## TaF5 (space group Pnma)
r2SCAN+rVV10 results
mean Bader basin volume (Ta): 8.9 Å³
mean Bader basin volume (F): 15.1 Å³

## MnCoAs2 (space group P-3m1)
r2SCAN results
mean Bader basin volume (Mn): 11.4 Å³
mean Bader basin volume (Co): 11.0 Å³
mean Bader basin volume (As): 19.7 Å³

## Hf3MnNi12 (space group P4/mmm)
r2SCAN results
mean Bader basin volume (Hf): 11.9 Å³
mean Bader basin volume (Mn): 10.3 Å³
mean Bader basin volume (Ni): 12.5 Å³

## ZnNiPtO₄ (space group Imma, #74)
r2SCAN+U results
mean Bader basin volume (Zn): 11.1 Å³
mean Bader basin volume (Ni): 8.5 Å³
mean Bader basin volume (Pt): 12.3 Å³
mean Bader basin volume (O): 11.2 Å³

## Rb2RhO4 (space group C2/m)
r2SCAN results
mean Bader basin volume (Rb): 25.8 Å³
mean Bader basin volume (Rh): 14.2 Å³
mean Bader basin volume (O): 18.4 Å³

## BaPd3 (space group R-3m)
r2SCAN results
mean Bader basin volume (Ba): 23.2 Å³
mean Bader basin volume (Pd): 19.4 Å³

## Ca₂Ga₃Si (space group Cm, #8)
r2SCAN results
mean Bader basin volume (Ca): 14.3 Å³
mean Bader basin volume (Ga): 23.3 Å³
mean Bader basin volume (Si): 26.1 Å³

## YNb₂N₄ (space group Cmcm, #63)
r2SCAN results
mean Bader basin volume (Y): 12.0 Å³
mean Bader basin volume (Nb): 10.1 Å³
mean Bader basin volume (N): 12.5 Å³

## MgPd₂As (space group Pnma, #62)
r2SCAN results
mean Bader basin volume (Mg): 6.3 Å³
mean Bader basin volume (Pd): 21.0 Å³
mean Bader basin volume (As): 18.4 Å³

## In₇Bi₃ (space group Cmmm, #65)
r2SCAN+rVV10 results
mean Bader basin volume (In): 26.5 Å³
mean Bader basin volume (Bi): 32.3 Å³

## LiNb2B6 (space group P6/mmm)
r2SCAN results
mean Bader basin volume (Li): 2.8 Å³
mean Bader basin volume (Nb): 11.6 Å³
mean Bader basin volume (B): 9.1 Å³

## IrPtZn₅ (space group P4/mmm, #123)
r2SCAN results
mean Bader basin volume (Ir): 21.6 Å³
mean Bader basin volume (Pt): 22.4 Å³
mean Bader basin volume (Zn): 12.4 Å³

## Sc₁₂Co₆Ga (space group Im3̄, #204)
r2SCAN results
mean Bader basin volume (Sc): 13.8 Å³
mean Bader basin volume (Co): 23.8 Å³
mean Bader basin volume (Ga): 37.8 Å³

## TlIn(SeO₄)₂ (space group C2/m, #12)
r2SCAN results
mean Bader basin volume (Tl): 31.0 Å³
mean Bader basin volume (In): 11.4 Å³
mean Bader basin volume (Se): 8.5 Å³
mean Bader basin volume (O): 16.6 Å³

## Mg6PdPt5 (space group Cmmm)
r2SCAN results
mean Bader basin volume (Mg): 5.2 Å³
mean Bader basin volume (Pd): 23.0 Å³
mean Bader basin volume (Pt): 26.4 Å³

## Fr₄CoO₄ (space group C2/m, #12)
r2SCAN+U+rVV10 results
mean Bader basin volume (Fr): 36.2 Å³
mean Bader basin volume (Co): 11.8 Å³
mean Bader basin volume (O): 15.8 Å³